DFT results

Cu<sub>3</sub>NiTi<sub>8</sub> (P4/mmm, No. 123) by r2SCAN -> net magnetic moment 0.00 μB per atom